With r²SCAN with the coupling to phonons, we obtain for Sc4SiS2 (Cmc21, no. 36) a Sommerfeld constant from r2SCAN with any spin-orbit coupling correction included of 14.90 mJ/(mol K²).

With r²SCAN with the coupling to phonons, we obtain for AlB (R3m, no. 160) a Sommerfeld constant from r2SCAN with any spin-orbit coupling correction included of 1.15 mJ/(mol K²).

Calculations on TiZn2Al (P4/mmm, no. 123) with r²SCAN with the coupling to phonons yield a Sommerfeld constant from r2SCAN with any spin-orbit coupling correction included of 3.89 mJ/(mol K²).

With r²SCAN with the coupling to phonons, we obtain for Zr3NbC4 (R-3m, no. 166) a Sommerfeld constant from r2SCAN with any spin-orbit coupling correction included of 7.72 mJ/(mol K²).

Calculations on Y2HfN3 (Immm, no. 71) with Eliashberg theory (on r²SCAN's linear response, with PBEsol's spin-orbit correction) yield a Sommerfeld constant from r2SCAN with any spin-orbit coupling correction included of 3.47 mJ/(mol K²), an anisotropic Migdal–Eliashberg critical temperature T_c (r²SCAN, SOC-corrected where applicable) of 0.7 K, an electron-phonon interaction constant λ of 0.40, a T_c (isotropic Migdal–Eliashberg) of 0.6 K, a clean-limit London penetration depth (r2SCAN, with any spin-orbit correction) of 44 nm and an intrinsic coherence length ξ_0 (r²SCAN, SOC-corrected where applicable) of 1483 nm.

With r²SCAN with the coupling to phonons, we obtain for AgSe2 (Pnnm, no. 58) a Sommerfeld constant from r2SCAN with any spin-orbit coupling correction included of 4.90 mJ/(mol K²).

Calculations on Pd2CuSi4 (R-3m, no. 166) with r²SCAN with the coupling to phonons yield a Sommerfeld constant from r2SCAN with any spin-orbit coupling correction included of 9.82 mJ/(mol K²).

Calculations on Sc2TaOs3 (Cmmm, no. 65) with Eliashberg theory (on r²SCAN's linear response, with PBEsol's spin-orbit correction) yield a Sommerfeld constant from r2SCAN with any spin-orbit coupling correction included of 6.56 mJ/(mol K²), an anisotropic Migdal–Eliashberg critical temperature T_c (r²SCAN, SOC-corrected where applicable) of 0.0 K, an electron-phonon interaction constant λ of 0.18, a superconducting critical temperature T_c (isotropic Migdal–Eliashberg, r2SCAN, with any spin–orbit coupling correction) of 0.0 K, a product λ⟨ω²⟩ of EPC constant and mean square phonon frequency in r2SCAN, with any SOC correction of 90 meV² and an Allen–Dynes logarithmic average frequency of 19.0 meV.